Simulation summary

a slab model of the antipolar orthorhombic Pbca HfO$_2$ (100) surface (free-standing, 6 cation layers) (indexed on a 10.0 × 5.2 × 5.0 Å cell, with 1 × (3 O replaced by 2 N) on each face per 26 Å² cell) was studied in PBEsol on r²SCAN+rVV10 geometries (remark: not checked against measurements), where its surface energy (mean of both faces, relative to the crystal and free NH3 and H2O at 0 K) equals 4.76 J/m2, its energy relative to the bulk monoclinic (P21/c) phase and free NH3 and H2O at 0 K equals 1345.1 meV per cation, its energy of the crystal that it was cut from relative to the bulk monoclinic (P21/c) phase equals 42.3 meV per cation, its energy change from the bare film (per 3 O replaced by 2 N, taking up NH3 and giving off H2O, negative if favorable) equals 4.619 eV and its magnitude of the difference between its faces' vacuum levels equals 0.00 eV.